{"formula": "CdSe", "sg": "F-43m", "case": "(100) surface, 18.4 Å slab, relaxed in the 1×1 cell, cut between atomic planes 1.53 Å apart, with Se outermost on one side and Cd on the other, on the side cut with Cd outermost, for the Se atom 0.28 Å below the outermost atom", "xc": "r²SCAN", "remark": "may depend on the slab's thickness", "outward relaxation relative to the bulk-terminated position [Å]": 0.33, "lateral atomic relaxation from the bulk-truncated position [Å]": 0.05, "partial charge from Bader analysis [e]": -0.79, "shortest selenium-cadmium distance [Å]": 2.743, "atomic moment μ_at [μ_B]": 0.00}
{"formula": "a shorted capacitor of polar (Pca21) HfO2 (001) between IrAl(110) electrodes", "case": "8 cation planes thick, CsCl-type IrAl strained to fit the film, abrupt single-domain model, polarization counted from cubic fluorite, polarized from bottom to top, with one O moved from the film's outermost layer into the electrode at the bottom interface, one per 79 Å², neutral cell, planes counted from the interface that the polarization points away from", "xc": "r2SCAN+rVV10", "remark": "not checked against measurements", "DOS at the Fermi level in cation layer 7 [per eV per cation]": 0.0039, "DOS at the Fermi level in cation layer 8 [per eV per cation]": 0.062}
{"formula": "OH/H-terminated Ge(100)-(2×1) (one of each per dimer, all OH on the same side of the dimer row)", "case": "O atom (in C4H10AlO; bonded to C and Al) of the adsorbed product of the step O-H* + AlMe2(OiPr) → O-AlMe(OiPr)* + CH4, at a coverage of 0.78/nm²", "xc": "PBEsol ΔSCF on r2SCAN+rVV10 geometries", "remark": "not checked against measurements; the product may have lower forms", "O 1s binding energy shift relative to O bonded to C and Al in gas-phase AlMe2(OiPr) [eV]": -1.75}
{"formula": "exchange reaction MoO2F2(g) + SiCl4(g) → MoO2ClF(g) + SiCl3F(g)", "xc": "transition-state theory with Eckart tunneling on PBE0-D3(BJ)//ωB97X-D3(BJ)", "remark": "not checked against measurements", "log₁₀ of the second-order rate constant (cm³ molecule⁻¹ s⁻¹) in the infinite-pressure limit at 100 °C": -24.1, "log₁₀ of the second-order rate constant (cm³ molecule⁻¹ s⁻¹) in the infinite-pressure limit at 200 °C": -22.1, "log₁₀ of the second-order rate constant (cm³ molecule⁻¹ s⁻¹) in the infinite-pressure limit at 300 °C": -20.8, "log₁₀ of the second-order rate constant (cm³ molecule⁻¹ s⁻¹) in the infinite-pressure limit at 400 °C": -19.9}
{"formula": "Si2N2O", "sg": "Cmc21, #36", "case": "complex formed by C substituting for N and C substituting for N, ground-state configuration in each charge state", "xc": "r²SCAN", "remark": "not checked against measurements", "lowest principal value of the elastic dipole tensor for q = +2, E_F = E_VBM (positive = expansive) [eV]": -9.3, "median eigenvalue of P_ij for q = +2 and E_F = E_v (positive = lattice expansion) [eV]": 1.9, "highest elastic dipole principal value for the defect with charge +2, Fermi level at the top of the valence band (expansion positive) [eV]": 18.4}
{"formula": "the gas-phase reaction Hf(MeCp)2(CH3)2 + SiH(NH2)3 → HfH(MeCp)(CH3)2 + Si(NH2)3(cyclo[C(CH3)CHCHCHCH])", "case": "second reactant: a molecular model of a hydride on nitride; surface modeled: silicon nitride", "xc": "ωB97M-V//ωB97X-D3(BJ)", "remark": "another of the model's groups binds in the highest saddle, which may lie too low", "κ_Eckart (highest TS, 100 °C)": 1, "κ_Eckart (highest TS, 200 °C)": 1, "κ_Eckart (highest TS, 300 °C)": 1, "κ_Eckart (highest TS, 400 °C)": 1}
{"formula": "H at an interstitial site near the interface between the WSe2 monolayer and its amorphous HfO2 overlayer", "case": "0.3 Å into the monolayer WSe2 from interface 2, bonded to 1 O at charge +1, bonded to 1 Se at charge -1, Fermi level at the VBM of monolayer WSe2, against H2 molecules", "xc": "r2SCAN+rVV10", "remark": "one site in one model; includes a wider rearrangement of the stack; the defect moves or rebonds away from this site; its depth differs with its charge; not checked against measurements", "E_form(q = +1) [eV]": -1.34}
{"formula": "amorphous In-Ga oxide (In:Ga = 1:2)", "case": "O atom (bonded to 2 In and 2 Ga; 3.52 Å from the defect) at an O vacancy holding one H (charge -1; as H on metal; the missing O was bonded to 1 In and 2 Ga; nearest metals Ga at 1.7 Å, Ga at 1.9 Å, In at 2.2 Å, In at 3.2 Å and Ga at 3.5 Å)", "xc": "HSE06 on r2SCAN geometries", "remark": "such values missed their lab check; a learned potential made the glass; the structure isn't a minimum in HSE06; metals trap two of the electrons, and in HSE06 such forms are almost never as stable as charge +1; the sign means little, as η is near 1", "¹⁷O quadrupolar coupling constant C_Q [MHz]": -3.01}
{"formula": "HfZrO4", "sg": "P-1, #2", "case": "Mn substituting for Zr, atomically ordered alloy, growth limit most favourable to defect formation, manganese and zirconium chemical potentials of -4 and -9.04 eV, respectively, measured from the elements", "xc": "r2SCAN with HSE06 band edges", "remark": "not checked against measurements", "formation energy in the +1 charge state with the Fermi level at the valence band maximum [eV]": 0.77, "formation energy in the 0 charge state with the Fermi level at the valence band maximum [eV]": 1.40, "formation energy in the -1 charge state with the Fermi level at the valence band maximum [eV]": 3.76, "formation energy in the -2 charge state with the Fermi level at the valence band maximum [eV]": 6.77, "formation energy (E_F = E_g/2) [eV]": 1.07}
{"formula": "wurtzite GaN", "sg": "P63mc", "case": "interstitial Ag, charge +2, spin 1/2, about Cs symmetry, nucleus: Ag with 5 N at 2.07 to 2.45 Å and 5 Ga at 2.35 to 2.57 Å, part of the defect, 2.07 Å from the atom with the most spin", "xc": "DD-PBE0 on HSE06 geometries", "remark": "transition-metal guests' couplings missed their lab check; the orbital term is left out, and may be large", "isotropic ¹⁰⁷Ag hf constant [MHz]": -24.2, "anisotropic ¹⁰⁷Ag hyperfine constant b (A_∥ = a + 2b) [MHz]": -16.0}
{"formula": "clean TiN(100)", "case": "Cl atom (in CH3AlCl; bonded to Al, and to Ti of the surface) of the adsorbed product of the step AlMe2Cl → AlMeCl* + Me*, at a coverage of 0.86/nm²", "xc": "RPBE ΔSCF on r2SCAN+rVV10 geometries", "remark": "not checked against measurements; the program warned about the relaxation's electronic state; the product may have lower forms", "core-level Cl 2p3/2 binding-energy shift (relative to Cl bonded to Al in gaseous AlMe2Cl, after adding the adsorbate-free surface's work function) [eV]": -3.11}
{"formula": "VN", "sg": "P-6m2, #187", "case": "vacancy-mediated migration of Nb, substituting for V, as a complex with a vacant V site", "xc": "RPBE on r2SCAN geometries", "remark": "not checked against measurements", "solute–vacancy binding enthalpy at 0 K (positive when the pair is bound) [eV]": 0.57}
{"formula": "AbC AcB-stacked antiparallel bilayer MgI2", "case": "anion positions in capital letters, lowest atomic plane first", "xc": "rev-vdW-DF2", "remark": "not checked against measurements", "vacuum-aligned VBM (upper-side vacuum) [eV]": -6.523, "conduction band edge with respect to the vacuum level above the slab [eV]": -3.020}
{"formula": "non-crystalline Ga2O3", "case": "Ga atom (bonded to 4 O; 3.89 Å from the defect) at interstitial H (charge -1; as H on metal; nearest metals Ga at 1.5 Å, Ga at 2.5 Å, Ga at 2.8 Å, Ga at 3.0 Å and Ga at 3.2 Å)", "xc": "r²SCAN", "remark": "such values missed their lab check; a learned potential made the glass; usually not the lowest form at this charge; includes a lasting rearrangement of the glass", "⁷¹Ga C_Q [MHz]": -25.5, "asymmetry parameter η of the electric field gradient tensor": 0.29}
{"formula": "otherwise unpassivated Si(001)-(2×1)", "case": "reaction Ge2H5* → GeH2* + GeH3* (decomposition of an adsorbed fragment; the group's GeH3 moves to a surface Si atom that is bonded to its site, and its Ge atom bonds to a surface Si atom that is bonded to its site) at neighbouring atoms of two dimers in one row (Si-Ge2H5 and Si-H), 2.36 nm² surface cell", "xc": "r2SCAN+rVV10", "remark": "not checked against measurements; a state with two lone dangling bonds may have a lower, spin-polarized form; other bonds change too; the reference surface relaxed to a lower form", "reaction energy [eV]": 0.08}
{"formula": "pre-reactive complex for the oxidative addition reaction RhH(CO)3 + H2S → RhH2(SH)(CO)3 in the gas phase", "case": "spin multiplicity 1", "xc": "PW6B95-D3(BJ)//ωB97X-D3(BJ)", "remark": "not checked against measurements", "H − H(separated reactants) at 298 K [kJ/mol]": -18.8}